Simulation summary

Compound & System & Theory & Remark & Computed E_gap (thin slab, incl. surface states, before reaction) [eV] & E_HOMO (slab, before reaction, vs. vacuum) [eV] & pre-reaction lowest unoccupied energy level of the slab with respect to vacuum [eV] & Computed thin-slab band gap including surface states at the transition state [eV] & Computed electronic gap of the thin product slab (surface states included, no gas-phase products present) [eV] & Vacuum-referenced energy of the slab's highest occupied state after reaction and desorption of any volatile product [eV] \\
\hline
hydrogen-terminated 4H-SiC(0001) with one Si-H bond per top-layer Si atom & etch step (*C)3Si• + C2F6(g) → (*C)3SiF + CF3(CF2)(g) (the dangling bond taking F from C2F6), 0.98 nm² surface cell & HSE06-D3(BJ)//r2SCAN+rVV10 & on the hexagonally stacked one of this polytype's two terraces & 2.21 & -5.63 & -3.42 & 1.22 & 3.42 & -6.71 \\